First-principles data

Calculations on a complex of nitrogen on the oxygen site and fluorine on the oxygen site in alpha-quartz SiO<sub>2</sub> with DFT-HSE06 (remark: shallow levels aren't counted) yield a lowest stable charge of -2 e. Calculations on Ca on La's site next to Sr on La's site in rhombohedral LaAlO3 in R-3c with DFT-HSE06 (remark: shallow levels aren't counted) yield a lowest stable charge of -2 e.